Calculated properties

According to r2SCAN, Ru$_{2}$Rh (space group P3m1) has an electronic density of states near the Fermi level (within about 0.4 eV) of 0.967 states/eV per atom.